cubic GeTe(110)/orthorhombic AgCuS(010) heterojunction; r²SCAN+rVV10 with HSE06 band edges (remark: this method missed its lab check); VBO (GeTe − AgCuS): 0.68 eV; CBO (GeTe − AgCuS): -0.19 eV
Sc6InSn (P4/mmm, no. 123); DFT-PBEsol; current-weighted electron mean free path at 300 K: 5.6 nm; current spin polarization (majority spin positive): -50 %
Sb2TeSe2 (R-3m, no. 166); r²SCAN + spin-orbit coupling (remark: The undoped crystal's own electrons and holes change the coefficient by 10 μV/K or more up to 10¹⁹ per cm³ at 600 K and up to 10²⁰ at 900 K, and the second set's often at heavier doping and lower temperature too. Those values, of which some even have their sign reversed, hang on the gap, and on giving electrons and holes the same relaxation time. r2SCAN usually makes a gap too narrow. HSE06 gives these bands a gap of 0.50 eV); intrinsic a-axis thermopower at 300 K: -226 uV/K; intrinsic a-axis thermopower at 600 K: -100 uV/K; intrinsic a-axis thermopower at 900 K: -61 uV/K; Seebeck coefficient Sc of the undoped material at 300 K: 200 uV/K; Seebeck coefficient Sc of the undoped material at 600 K: 166 uV/K; Seebeck coefficient Sc of the undoped material at 900 K: 116 uV/K
Sr2Ca (Cm); DFT-r2SCAN; worst-axis resistivity scaling figure of merit ρ0 × λ: 163 ×10⁻¹⁶ Ω m²; spin polarisation of the current: 84 %
Rb3AuBi2 (C2/c, no. 15), 197Au Mössbauer resonance; r²SCAN+rVV10; Au quadrupole splitting: -5.26 mm/s; Au-site Vzz: -49.1 ×10²¹ V/m²; Au quadrupolar asymmetry parameter ηQ: 0.24
K3SrAc2O6 (C2/m); DFT-HSE06; magnitude of the largest O magnetic moment within atomic spheres: 0.39 μB
RbFeOsP2 (I-4m2, no. 119), 189Os Mössbauer resonance; DFT-r2SCAN; Os Mössbauer isomer shift with respect to the ¹⁸⁹Ir source: -0.21 mm/s; osmium nuclear quadrupole coupling e²Qq: 9.87 mm/s; Os-site Vzz: 13.9 ×10²¹ V/m²; Os quadrupolar asymmetry parameter ηQ: 0.00
double perovskite La2ZnRhO6, V_{Rh}×, under rhodium-rich conditions; DFT-r2SCAN (remark: ends as Zn on Rh's site beside a vacancy of Zn); ΔM_tot: 3 μB
Nb3V4Sn2 (P-3m1); DFT-r2SCAN (remark: The state that began with all its spins parallel has moments of quite other sizes, and lies 115 meV per spin above this order in r2SCAN, which is far less than in the model. So its spins don't follow the model, and none of these values can be relied on); spin-wave velocity vsw (maximum): 99 km/s
FeCo3Pt (P2_1/m, no. 11); r²SCAN + spin-orbit coupling; iron orbital moment m_orb for the [−0.71 0 1] spin direction: 0.066 μB; platinum orbital moment m_orb for the [−0.71 0 1] spin direction: 0.097 μB; orbital moment μL of Fe for b-axis magnetisation: 0.068 μB; orbital moment μL of Pt for b-axis magnetisation: 0.094 μB
Sr3Pd2Au (Cmmm, no. 65); DFT-r2SCAN; Au-site Vzz: -1.38 ×10²¹ V/m²; Au quadrupolar asymmetry parameter ηQ: 0.73
Sc4TiAl3 (P4/mmm, no. 123); r²SCAN + spin-orbit coupling; magnetocrystalline anisotropy K: -0.0001 MJ/m³; E_MCA: -0.0001 meV per magnetic atom